First-principles data

two-component LDA predicts that ZrCd3 (Pm-3m) has a positron bulk lifetime τb of 159 ps.

r2SCAN+rVV10 predicts that Be1 O1 (Pbam, No. 55) has a formation energy per atom of -3.00 eV per atom. In experiments on Be1 O1 (wurtzite, P63mc), the formation enthalpy is -609.6 kJ/mol (298 K).

DFT (LDA) gives Bi2 Er2 Ni1 (P-4m2, No. 115) a cell volume per atom of 24.0 A^3/atom.

DFT (r2SCAN) gives AlN: AlN with 3 H added, in charge state +1, structure 7f8ff5 an E − E_initial of 0.36 eV.

DFT (r2SCAN) gives the (210) surface of RaPtP (P213) an electron work function of 2.58 eV.

DFT (r2SCAN) predicts that Al3 C3 Y1 (R3m, No. 160) has a volumetric mass density of 3.88 g cm⁻³ and a cohesive energy of the solid of 5.80 eV per atom.

DFT (r2SCAN) gives O1 S1 Sr1 Zn1 (P63mc, No. 186) a formation energy per atom of -2.05 eV per atom.

PBE-D3(BJ) gives SiO2 with the STF topology at 298 K and 8 bar an energy relative to the quartz analog of 10.8 kJ/mol per T.

RPBE gives a Cu1 Pd1 Pt1(0001) slab (P-3m1, No. 164) (remark: on the Pt side of (0001), nearest to Pt) a dissociative adsorption barrier of gas-phase O2 (RPBE) of 0.61 eV, a RPBE transition-state energy for O2 dissociation of 0.61 eV and a RPBE dissociative adsorption energy of O2 (adjacent fragments) of -0.21 eV.

VASP (PBEsol, Makov-Payne) gives O in Al45In3N48 a depth of the (+/−) level of 0.469 eV and an optical ionisation energy (E_opt) of 1.39 eV.

r2SCAN+rVV10 predicts that Hf2 Te1 (C2/m, No. 12) has a magnetic moment of 0.00 μB per atom.

DFT-PBE predicts that Ba1 Ir7 Th1 (R-3m, No. 166) has a cell volume per atom of 18.9 A^3/atom.

DFT-PBE predicts that Ge2 Pt2 Rb1 (Fmmm, No. 69) has a calculated band gap of 0.00 eV.

DFT (r2SCAN) predicts that Rb2PbF6 (P-3m1) has a cell volume per atom of 17.5 A^3/atom.

DFT (r2SCAN) predicts that Er1 S6 Ta3 (P6322, No. 182) has a volumetric mass density of 7.59 g cm⁻³ and an energy relative to the most stable decomposition products of -66 meV per atom.

r2SCAN+rVV10 predicts that Ca1 Ru1 (P4/mmm, No. 123) has a magnetic moment of 0.00 μB per atom.

DFT (r2SCAN) gives Be3 Ru2 Th1 (P6/mmm, No. 191) a cell volume per atom of 14.2 A^3/atom.

DFT (r2SCAN) predicts that a Na1 Ni2 Si2(103) slab (I4/mmm, No. 139) (spin-restricted) has a γ_surf of 1.06 J m-2.

B3LYP-D3(BJ) gives SiH2FOH···N≡CH a donor bond length change (complex − monomer) of 0.953 pm.

PBE bands matched to HSE06, with golden-rule ionisation and PBE phonon scattering in an energy-diffusion equation gives 1.55-micron-thick AlGaAs2 with 1E15/cm³ doping an electric field for a hole ionisation coefficient of 10⁴ cm⁻¹ of 0.412 MV/cm.

DFT (r2SCAN) predicts that Cs1 Cu1 Te3 Th1 (Cmcm, No. 63) has a volumetric mass density of 6.03 g cm⁻³, an energy relative to the most stable decomposition products of -52 meV per atom and a cohesive energy of the solid of 4.10 eV per atom.

r2SCAN+rVV10 predicts that Cl4 In1 K1 Tl2 (I4/mmm, No. 139) has a volumetric mass density of 5.44 g cm⁻³, an energy relative to the most stable decomposition products of 40 meV per atom and a cohesive energy of the solid of 3.10 eV per atom.

r2SCAN+rVV10, with faces that a learned potential relaxed and DFT didn't gives Cu1 I1 P2 Y2 (R3m, No. 160) an E_form of a 5 nm particle from MLFF-relaxed slabs not re-relaxed in DFT of -1.225 eV per atom.

r2SCAN+rVV10 gives Al1 Na3 Te3 (C2/c, No. 15) a magnetic moment of 0.00 μB per atom.